Q: What does DD-r2SCANH with spin-orbit coupling give for ThS2O7(SO4) (C2)?
A: The computed bandgap is 9.27 eV.